r²SCAN+rVV10 predicts that LuRh3B2 [P6/mmm, no. 191] has a max. eigenvalue of the ω_p tensor of 7.50 eV and a difference between the maximum and minimum plasma frequencies of 4.64 eV.
r²SCAN+rVV10 predicts that KRh2As2 [I4/mmm] has a max. eigenvalue of the ω_p tensor of 4.08 eV and a difference between the maximum and minimum plasma frequencies of 2.51 eV.
r²SCAN+rVV10 gives Nb7B4C4 [Immm, no. 71] a max. eigenvalue of the ω_p tensor of 4.52 eV and a difference between the maximum and minimum plasma frequencies of 2.73 eV.
r²SCAN+rVV10 gives MoPoTe2 [Pmm2, no. 25] a max. eigenvalue of the ω_p tensor of 5.74 eV and an average in-plane plasma frequency of 5.24 eV.
r²SCAN+rVV10 gives NaBa3Ir4 [P63/mmc] a max. eigenvalue of the ω_p tensor of 9.31 eV and a difference between the maximum and minimum plasma frequencies of 7.85 eV.
r²SCAN+rVV10 predicts that BaIrAs [P63/mmc] has a max. eigenvalue of the ω_p tensor of 5.32 eV and a difference between the maximum and minimum plasma frequencies of 3.56 eV.
r²SCAN+rVV10 gives Y2Ga2I [P63/mmc] a max. eigenvalue of the ω_p tensor of 3.55 eV and a plasma frequency anisotropy ω_p,mid/ω_p,min of 2.4.
r²SCAN+rVV10 predicts that PdTe [R-3m] has a max. eigenvalue of the ω_p tensor of 5.66 eV and an average in-plane plasma frequency of 5.66 eV.
r²SCAN+rVV10 gives Ti2Ga3 [P4/m, no. 83] a max. eigenvalue of the ω_p tensor of 3.89 eV and a difference between the maximum and minimum plasma frequencies of 0.94 eV.
r²SCAN+rVV10 gives NbTeSe [P3m1, no. 156] a max. eigenvalue of the ω_p tensor of 4.25 eV and a difference between the maximum and minimum plasma frequencies of 1.94 eV.
r²SCAN+rVV10 gives Sr3Hg11Te2 [R-3m, no. 166] a max. eigenvalue of the ω_p tensor of 5.01 eV and a difference between the maximum and minimum plasma frequencies of 4.48 eV.
r²SCAN+rVV10 gives Y2Ru2I [P63/mmc] a max. eigenvalue of the ω_p tensor of 3.23 eV and a difference between the maximum and minimum plasma frequencies of 2.21 eV.